Within TM, tin on the phosphorus site in AuBaP (No. 194) (12.5% Sn doping) is found to have a N(E) within ~0.4 eV of EF of 0.223 states/eV per atom. Within HSE12, Au2MgScSi2 (No. 38) is found to have a N(E) within ~0.4 eV of EF of 0.236 states/eV per atom. Within r2SCAN meta-GGA, tin on the aluminum site in L12 titanium trialuminide (1-in-24 replacement) is found to have a N(E) within ~0.4 eV of EF of 0.538 states/eV per atom. Within GGA-PBEsol, a neutral Te vacancy (site 1 of 2) in Sc6GeAs2Te3 (P-1) (36-atom cell) is found to have a N(E) within ~0.4 eV of EF of 0.440 states/eV per atom. Within HISS, Ag5Pd4 (No. 139) (remark: doubtful) is found to have a N(E) within ~0.4 eV of EF of 0.218 states/eV per atom. Within GAM, S substituting for P (site 2 of 2) in Ta5As2P3 (P-6m2) (1 in 9) is found to have a N(E) within ~0.4 eV of EF of 0.187 states/eV per atom. Hf substituting for Zr (next to 3 Mg, 3 Sc and 6 Zr) in Mg3ScZr2 (C2/m) (1 in 12) was studied in r²SCAN+SOC, where its N(E) within ~0.4 eV of EF equals 0.871 states/eV per atom. AgRh2Se4 (No. 141) was studied in HSE12, where its N(E) within ~0.4 eV of EF equals 0.375 states/eV per atom.